{"formula": "MgPd4Cu3(001)", "sg": "P4/mmm, no. 123", "case": "terminated by 2 Pd, with MgCu beneath", "xc": "r²SCAN", "work function [eV]": 4.42}